Formula, Space group, System, Functional, Result
Ag2AsS3, Imm2, "(010) surface, 22.8 Å film", TASK, vacuum work function 5.49 eV
AlBiO4, Cmmm, -, r2SCAN, cell volume per atom 11.2 Å³ per atom
Sn2HgSeTe2, C2, -, LDA, density of states N(E) averaged over approximately EF ± 0.4 eV 0.382 states/eV per atom
CdHg2Zn2Se5, I-4m2, "(100) surface, 8.3 Å film", HISS, ionisation energy 6.23 eV